Formula & Symmetry & Functional & Theoretical band gap [eV] \\
\hline
MgSrBaP$_{2}$ & Cmc2$_{1}$ & GW (G₀W₀@r2SCAN) & 2.0 \\
Ba4Te3Se & Cmmm & r2SCAN+rVV10 & 1.9 \\
GaSc$_{6}$P$_{2}$Se$_{3}$ & C2/m & r2SCAN & 0.0 \\
PdFeBi$_{2}$O$_{6}$ & P2$_{1}$/c & HSE06 & 1.6 \\